HSE06 with spin–orbit coupling run on CuSiAsS [No. 160] finished: S_undoped(600 K) with DOS scattering = -449 μV K⁻¹, S_undoped(900 K) with DOS scattering = -313 μV K⁻¹